Within RPBE on r²SCAN+rVV10 geometries, an MFM capacitor at 0 V (ferroelectric: Pca21 Hf0.5Zr0.5O2 (111), both electrodes: Rh (111)) (6 cation planes thick, ordered alloy, fcc Rh strained to fit the film, abrupt single-domain model, polarization counted from cubic fluorite, with 1/2 O added for each outermost cation at its top interface, polarized away from the top interface) (remark: not checked against measurements) is found to have an out-of-plane electric field in the film (negative if it opposes the polarization) of -2.5 MV/cm.

Within r²SCAN molecular dynamics, a struck Ga lattice atom in cubic GaSb in No. 216 (bonded to 4 Sb, 144-atom cell at 0 K, kicked about 3° off [100], 53° from pointing at a bonded neighbour, on a line that passes 2.0 Å from the Sb atom 4.7 Å ahead, one trajectory after a recoil of 13.1 eV) is found to have a distance of the struck atom from its site (at 6.76 fs) of 0.40 Å, a distance of the struck atom from its site (at 8.67 fs) of 0.52 Å, a distance of the struck atom from its site (at 12.59 fs) of 0.74 Å, a distance of the struck atom from its site (at 18.79 fs) of 1.07 Å, a distance of the struck atom from its site (at 25.42 fs) of 1.41 Å and a distance of the struck atom from its site (at 39.62 fs) of 2.08 Å.

an added S atom at a regular Si-Si bond near the Si4O5N2/Si(001) interface (0.1 Å into the amorphous Si4O5N2 from interface 2) was studied in TASK (remark: one site in one model; shallow levels aren't counted; the passivant doesn't stay bonded at the defect; includes a wider rearrangement of the stack), where its stable charge across the gap of Si equals 0.00 e.

the reaction Ni(CH2CHCH2)(Cp)* → Ni(cyclo[CCHCHCHCH])(CH2CHCH2)* + H* on Ni/Si-terminated NiSi(111) precovered with 2.6 Si per nm² (1.16 nm² cell) was studied in harmonic transition-state theory on optB88-vdW//rev-vdW-DF2 (remark: the same calculation in rev-vdW-DF2 missed its lab check on clean surfaces' barriers; may be too fast, as any rise to the separated fragments isn't counted), where its log10 of the forward rate constant in s⁻¹ (200 °C) equals -1.3, its log10 of the forward rate constant in s⁻¹ (300 °C) equals 1.2, its log10 of the forward rate constant in s⁻¹ (400 °C) equals 3.0 and its log10 of the reaction probability per collision from the gas (300 °C) equals -0.4.

Si-site Ga adjacent to a missing C atom in 4H-SiC in No. 186 (4H polytype, charge +1, on the C site with 4 Si at 1.89 Å and the Si site with 4 C at 1.89 to 1.90 Å) was studied in r²SCAN (remark: the vacancy's electrons may be shared out unevenly), where its Bader charge of C (mean over 3 atoms 2.4 Å from the defect's centre) equals -2.50 e, its Bader charge of Si (mean over 2 atoms 2.5 Å from the defect's centre, the lower in value of 2 sorts there) equals 2.19 e, its Bader charge of Si (one atom 2.5 Å from the defect's centre, the higher in value of 2 sorts there) equals 2.32 e, its Bader charge of C (mean over 4 atoms 3.2 Å from the defect's centre) equals -2.74 e, its Bader charge of Si (mean over 2 atoms 3.7 Å from the defect's centre) equals 2.78 e and its Bader charge of Si (mean over 2 atoms 3.9 Å from the defect's centre) equals 2.77 e.

Within r²SCAN, an In atom (bonded to 5 O; to 6 O without the defect; 2.49 Å from the defect) at an O vacancy (charge +2; the missing O was bonded to 2 In, 1 Ga and 1 Zn; nearest metals Zn at 2.2 Å, Ga at 2.3 Å, In at 2.5 Å, In at 2.5 Å and Ga at 3.2 Å) in amorphous indium gallium zinc oxide with an atomic ratio of In:Ga:Zn = 4:1:1 (remark: such values missed their lab check, which had only other elements; a learned potential made the glass; includes a lasting rearrangement of the glass; the sign means little, as η is near 1) is found to have a quadrupole coupling C_Q of ¹¹⁵In of 118 MHz and a field-gradient asymmetry η of 0.97.

the reaction Hf(CH3O)(MeCp)2(NH)* → Hf(CH3OH)(MeCp)2N* on Hf/N-terminated HfN(100) was studied in harmonic transition-state theory on r²SCAN+rVV10//rev-vdW-DF2 (remark: the same calculation in rev-vdW-DF2 missed its lab check on barriers), where its log10 of the forward rate constant in s⁻¹ (200 °C) equals -15.8, its log10 of the forward rate constant in s⁻¹ (300 °C) equals -10.8, its log10 of the forward rate constant in s⁻¹ (400 °C) equals -7.2 and its log10 of the backward rate constant in s⁻¹ (300 °C) equals 6.1.

Within ωB97X-D3(BJ), the vapor-phase conversion of PtCl2(CO) into PtH(SH)Cl2(CO) via H2S oxidative addition (remark: a species has a lower, rearranged form) is found to have a reaction entropy at 298 K and 1 bar of -147.2 J/(mol K) and a zero-point contribution to the reaction enthalpy of 7.2 kJ/mol.

Within PBEsol on HSE06 geometries, Y-site Zr adjacent to Y-site Zr in bixbyite Y2O3 (charge -1, spin 1/2, on the Y site with 6 O at a mean 2.28 Å and the Y site with 6 O at a mean 2.28 Å, about C1 symmetry, nucleus: Zr with 6 O at 2.10 to 2.81 Å, part of the defect, 3.49 Å from the atom with the most spin) (remark: hardly checked against measurements for such a metal; much of the isotropic part may be the PAW potential's error; the isotropic part is numerically unsure by about 3 MHz; the orbital term is left out, and may be large; the isotropic part lacks core polarization) is found to have an isotropic ⁹¹Zr hyperfine coupling a of -1.31 MHz.

the reaction Hf(N(CH3)2)2(Cp)* → Hf(N(CH3)2)(Cp)* + N(CH3)2* on Si-terminated HfSi(210) (axes b < c < a) was studied in rev-vdW-DF2, where its Hf-N distance in the transition state (breaking bond) equals 3.20 Å, its magnitude of the transition state's imaginary frequency (rigid slab) equals 81 cm-1, its net Bader charge on the adsorbate in the transition state equals -0.12 e and its zero-point correction to the forward barrier equals -0.05 eV.

Within r²SCAN+rVV10, hexagonal C in No. 194 (graphitic structure, in shear on (10-10) along [-12-10], other stresses relaxed) (remark: past the first instability in r2SCAN+rVV10) is found to have a strain energy (at 21% shear strain) of 528.4 meV/atom, a strain energy (at 24.5% shear strain) of 707.0 meV/atom, a strain energy (at 25.4% shear strain) of 754.0 meV/atom, a strain energy (at 26.2% shear strain) of 801.7 meV/atom, a strain energy (at 28% shear strain) of 901.5 meV/atom and a strain energy (at 31.5% shear strain) of 1105.5 meV/atom.

the SiH3CH3* → SiH2CH3* + H* step on Co/Si-terminated CoSi(100) carrying 0.6 preadsorbed 1,4-diisopropyl-1,4-diazabutadiene (iPr-dad) ligands per nm² (1.56 nm² cell, iPr-dad: 1,4-diisopropyl-1,4-diazabutadiene) was studied in r²SCAN+rVV10//rev-vdW-DF2 (remark: the same calculation in rev-vdW-DF2 missed its lab check on clean surfaces' barriers; the energy of spin polarization is rev-vdW-DF2's; the slab's lower magnetic state isn't used), where its reverse activation barrier from the separately adsorbed products equals 0.92 eV.

gaseous NbPhF4⁻ (doublet, anion of: tetrafluoro(phenyl)niobium) was studied in ωB97X-D3(BJ), where its lowest Hirshfeld spin population on one F atom equals 0.01 and its highest Hirshfeld spin population on one F atom equals 0.06.

Within r²SCAN, missing O atom with H added, near the boundary of amorphous ZrO2 on amorphous Al2O3 (0.6 Å into the amorphous ZrO2 from interface 1) (remark: one site in one model; a lower structure may be missing; the passivant doesn't stay bonded at the defect; a nearby site is lower; a lower state of another sort isn't counted; includes a wider rearrangement of the stack; its depth differs with its charge; not checked against measurements) is found to have a passivation reaction energy (negative if exothermic) exchanging atoms with H2 molecules (Fermi level at mid-gap of amorphous ZrO2) of 0.03 eV.

A surface N atom (bonded to 2 Si, and to Ru of the adsorbate; 0.2 Å below the adsorbate-free surface's top heavy atom) beside intact adsorbed Ru(EtCp)2 on adsorbate-free β-Si3N4(0001) (coverage 0.67 per nm²) was studied in r²SCAN+rVV10 (remark: the surface is metastable, as it has a lower form; partly dissociated, with a bond stretched by over 18%), where its shortest bond length N-Si equals 1.63 Å, its longest bond length N-Si equals 1.75 Å and its bond length N-Ru (to the adsorbate) equals 2.18 Å.

Within LC-ωPBE-D3(BJ)/SMD//B3LYP-D4, the aqueous oxidation of the Si-B bond of Si(OH)3-BH3⁻ (a cluster model of boron-doped silicon) by HO2⁻ (3 further explicit waters, etchant at 1 mol/L, an alternative to the lowest path found, multistep oxidation) (remark: this method missed its lab check; continuum solvation is poor at so high a charge) is found to have a Gibbs energy barrier at 25 °C (largest rise from the reactants or any minimum reached first) of 117.6 kJ/mol.

Within RPBE//r²SCAN+rVV10, the reaction Hf* + 4 F* + 2 H2(g) → HfH2F2(g) + 2 HF(g) at the added Hf atom (originally bonded to 6 F) on HfF4 (100) with one HfF4 unit added (1.52 nm² cell) (remark: r2SCAN+rVV10 missed its lab check on which materials etch) is found to have an overall reaction energy per atom removed of 4.04 eV.

Within DD-PBE0 on HSE06 geometries, O-site F adjacent to Hf-site La in monoclinic HfO2 (charge +1, spin 1/2, on the O site with 3 Hf at a mean 2.08 Å, about C1 symmetry, nucleus: Hf with 7 O at 2.03 to 2.23 Å, 3.11 Å from the atom with the most spin) (remark: the isotropic part lacks core polarization) is found to have an isotropic ¹⁷⁷Hf hyperfine coupling a of -7.26 MHz and an axial ¹⁷⁷Hf hyperfine coupling b (A∥ = a + 2b) of -0.33 MHz.

Within rev-vdW-DF2, an ordered monolayer of the sulfonic acid C8H18O3S (R-SO3H → RSO3* + H*, R = octyl, H* on a surface anion) on bare MgO(100) (3.79 molecules per nm², 1 per cell) (remark: this kind of calculation missed its lab check; such changes were mostly too negative) is found to have a change in work function on coating (the step in the vacuum level, with no band bending) of 0.81 eV.

Within r²SCAN, MgZnO2 (Pmc2₁) with 6.25% Nb substitution for Zn (1.3×10²¹ cm⁻³) (ordered alloy, periodic array of neutral dopants, at the undoped r2SCAN lattice, no spin-orbit coupling) (remark: not checked against measurements; one dopant per cell can't show mixed charge states) is found to have a number of free electrons per dopant of 1.

Within PBEsol ΔSCF on HSE06 geometries, a Ge atom (bonded to 2 Si at 2.40 Å and 2 Ge at 2.43 to 2.44 Å; 3.9 Å from the defect's centre; 4.9 Å into the Si0.5Ge0.5 from the interface) at a Si vacancy (charge 0; 2.1 Å into the Si0.5Ge0.5 from the interface) in a stack of pseudomorphic Si0.5Ge0.5/Si(001) (remark: atoms' shifts narrowly missed their lab check; one small model of the interface) is found to have a core-level Ge 2p binding-energy shift (relative to the same atom without the defect) of -0.12 eV, an initial-state part of the Ge 2p shift (relative to the same atom without the defect) of -0.07 eV and a final-state (screening) part of the Ge 2p shift (relative to the same atom without the defect) of -0.05 eV.

Within r²SCAN, Zn occupying a Ni site at the coincidence-site-lattice Σ9 (221)[1-10] symmetric tilt boundary in CsCl-type NiAl (one solute atom per 0.74 nm²) (remark: not checked against measurements; the cut leaves faces that lie above the crystal's plain ones) is found to have a Rice-Wang change in the work of separation per solute atom (negative if embrittling) (solute left where the cleavage finds it) of -0.86 eV, a change in the work of separation per area (solute left where the cleavage finds it) of -0.19 J/m² and a free-surface segregation energy from a substitutional site in bulk NiAl (negative if bound) (solute left where the cleavage finds it) of -1.67 eV.

The reaction 2 Sb (top layer) → Sb2(g) + a dimer vacancy (desorption of a group V dimer) at the two atoms of one dimer (bare Sb and bare Sb) on clean Si(001)-(2×1) capped with a single atomic layer of Sb (2.36 nm² cell) was studied in HSE06-D3(BJ)//r²SCAN+rVV10 (remark: not checked against measurements; for the first to leave a perfect terrace), where its reaction energy (to the separated products) equals 5.84 eV.

the gas-phase reaction [ZnMe(SH)]2 → 2 ZnMe(SH) was studied in a collision-limit estimate on ωB97M-V//PBE0-D3(BJ) (remark: not checked against measurements; at the collision or kT/h limit), where its log10 of an upper bound on the high-pressure rate constant in s⁻¹ (400 °C) equals 13.1.

Within binary-encounter-Bethe (BEB) theory on G0W0 levels//ωB97X-D3(BJ), gaseous MoCl4(PMe3) (name: tetrachloro(trimethylphosphine)molybdenum) (remark: not checked against measurements) is found to have a total electron-impact ionization cross section at 10 eV of 0.271 Å², a total electron-impact ionization cross section at 12 eV of 1.35 Å², a total electron-impact ionization cross section at 15 eV of 5.44 Å², a total electron-impact ionization cross section at 20 eV of 13.3 Å², a total electron-impact ionization cross section at 30 eV of 23.7 Å² and a total electron-impact ionization cross section at 50 eV of 31.5 Å².

Ag in Fm-3m (in shear on (110) along [001], other stresses relaxed) was studied in r²SCAN, where its volume change (at 1.4% shear strain) equals 0.0 %, its volume change (at 3.5% shear strain) equals 0.1 %, its volume change (at 7% shear strain) equals 0.5 %, its volume change (at 10.5% shear strain) equals 1.0 % and its volume change (at 14% shear strain) equals 1.7 %.

Within DD-PBE0 on HSE06 geometries, Zr-site Pt in baddeleyite (ZrO2) (charge -1, spin 1/2, about C1 symmetry, nucleus: O with 1 Pt at 1.99 Å and 2 Zr at 2.06 to 2.09 Å, 1.99 Å from the atom with the most spin) (remark: this charge is never the stable one) is found to have an isotropic ¹⁷O hyperfine coupling a of -6.12 MHz, an axial ¹⁷O hyperfine coupling b (A∥ = a + 2b) of -2.39 MHz, a quadrupole coupling eQVzz/h of ¹⁷O of -5.98 MHz and a net spin on the atom (in its Voronoi cell) of 0.011 electrons.

Within BEEF-vdW on rev-vdW-DF2 geometries, an ordered monolayer of the phosphonic acid C6H6F9O3P (R-PO(OH)2 → RPO3H* + ½ H2, R = 1H,1H,2H,2H-perfluorohexyl) on clean rhodium (111) surface (3.22 molecules per nm², 2 per cell) (remark: this kind of calculation missed its lab check; such changes were mostly too negative) is found to have a change in work function on coating of 0.21 eV.

Within RPBE-D3//r²SCAN+rVV10, SiH3(NiPr2) adsorbate on a clean GaN(10-10) substrate (coverage 1.01 per nm², reacted: split into SiC6H16N (on Ga and N) and H (on Ga), 1 Si-H bond opened) (remark: not checked against measurements; other products may be lower) is found to have a reactive adsorption energy from the gas (negative if exothermic) of -2.81 eV.

An O atom (bonded to 2 In, 1 Ga and 1 Zn; to 1 In, 1 Ga and 1 Zn without the defect; 3.19 Å from the defect) at interstitial H (charge +1; as a hydroxyl; nearest metals Ga at 2.3 Å, In at 2.7 Å, In at 2.7 Å, In at 2.9 Å and In at 2.9 Å) in amorphous indium gallium zinc oxide with an atomic ratio of In:Ga:Zn = 3:1:2 was studied in HSE06 on r²SCAN geometries (remark: such values missed their lab check; a learned potential made the glass; includes a lasting rearrangement of the glass), where its quadrupole coupling C_Q of ¹⁷O equals 4.72 MHz.

Ge-site Cu in tetragonal GeO2 (charge -2, spin 1/2, about C2h symmetry, nucleus: Ge with 6 O at 1.80 to 1.93 Å, 2.83 Å from the atom with the most spin, mean of 2 alike) was studied in HSE06 (remark: the isotropic part lacks core polarization), where its principal ⁷³Ge hyperfine value (smallest in size) equals 3.50 MHz, its principal ⁷³Ge hyperfine value (middle in size) equals 3.60 MHz and its principal ⁷³Ge hyperfine value (largest in size) equals 3.84 MHz.

An O atom (neighbours Ga at 1.88 Å (which has 5 O), Ga at 1.91 Å (3 O), Ga at 1.99 Å (6 O); 3.51 Å from the defect) at an O vacancy holding one H (charge 0; as H on metal; the missing O was bonded to 3 Ga; nearest metals Ga at 2.0 Å, Ga at 2.0 Å, Ga at 2.1 Å, Ga at 3.2 Å and Ga at 3.4 Å) in amorphous GaZnO_x (Ga/Zn = 5/1) was studied in HSE06 on r²SCAN geometries (remark: not checked against measurements; a learned potential made the glass; it may ionize in a larger cell; this form is never the stable one in HSE06), where its isotropic ¹⁷O hyperfine coupling equals -113 MHz, its principal ¹⁷O hyperfine value (smallest in size) equals -104 MHz, its principal ¹⁷O hyperfine value (middle in size) equals -105 MHz and its principal ¹⁷O hyperfine value (largest in size) equals -131 MHz.